Computed values

an O vacancy with added N near the interface of Al2O3 on Ga-terminated GaAs(001), 0.1 Å into the amorphous Al2O3 from interface 1, the upper cation-terminated (001) face of GaAs against Al2O3 | HISS (remark: one site in one model; the same calculation in HSE06 missed its lab check) | (0/-1) charge transition level above the VBM of GaAs: 0.16 eV
HfO2/GaAs(110) interface with a nearby oxygen vacancy, 4.2 Å into amorphous HfO2 from interface 1, the upper GaAs(110) face against HfO2, site bonded to 4 Hf | HISS (remark: one site in one model; the glass itself may hold the carrier; the defect moves or rebonds away from this site; includes a wider rearrangement of the stack; a lower structure may be missing; the same calculation in HSE06 missed its lab check) | (+2/0) charge transition level above the VBM of GaAs: 1.60 eV
As vacancy in the interfacial region of pseudomorphic Al0.25Ga0.75As on GaAs(001), in the Al0.25Ga0.75As, 5.0 Å away from interface 1, site bonded to 1 aluminum and 3 gallium atoms | r2SCAN (remark: one site in one model; a metastable level in HSE06; the defect moves or rebonds away from this site; includes a wider rearrangement of the stack; not converged with the cell's size; the same calculation in HSE06 missed its lab check) | (-2/-3) charge transition level above the VBM of GaAs: 0.65 eV
a P vacancy near the interface of pseudomorphic In0.5Ga0.5P on GaAs(001), 3.5 Å into the In0.5Ga0.5P from interface 1, at a site bonded to 2 Ga + 2 In | HSE06 (remark: one site in one model; one charge is only metastable; includes a wider rearrangement of the stack; this method missed its lab check) | (-1/-2) charge transition level above the VBM of GaAs: 1.37 eV | (-1/-2) charge transition level below the CBM of GaAs: -0.12 eV | (-1/-2) charge transition level above the VBM of In0.5Ga0.5P: 1.73 eV | (-1/-2) charge transition level below the CBM of In0.5Ga0.5P: 0.03 eV